Simulation summary

crystal; space group; system; functional; result
Ba2CaMgCd2Sb2As2; Cm, #8; -; PBEsol; theoretical smallest direct gap 0.516 eV
AsS; C2/c, #15; at 4.5 GPa; rev-vdW-DF2; theoretical smallest direct gap 1.046 eV
Ca2ScIn3O8; Cm; -; r2SCANh; theoretical smallest direct gap 3.966 eV
Li2PbF6; R3, #146; -; HSEsol; theoretical smallest direct gap 5.715 eV
LuGa2Al4P7; Imm2, #44; -; HSE06; theoretical smallest direct gap 1.984 eV
In2WO6; C2/m; -; HSE06; theoretical smallest direct gap 3.447 eV
ZnSnCl6; R-3, #148; +1.5% biaxial strain in the (0001) plane; GLLB-SC; theoretical smallest direct gap 3.605 eV
Ta3SBr7; Cm; +3% uniaxial strain along [010]; LDA; theoretical smallest direct gap 0.757 eV
cubic perovskite KCdF3; -; -; GW (G0W0 from PBE); theoretical smallest direct gap 8.005 eV
Ga4Al2PSb5; R3, #146; -4.5% biaxial strain in the (10-10) plane; r2SCANh; theoretical smallest direct gap 0.501 eV
SnGe2SiS8; P-4, #81; on the lattice of SnGe2SiSe8; PBE0-1/3; "theoretical smallest direct gap 4.763 eV; median energy of the optical transitions 8.029 eV"
W2CrSe4Te2; P3m1, #156; +0.75% biaxial strain in the (0001) plane; GW (G0W0 from PBE); theoretical smallest direct gap 0.702 eV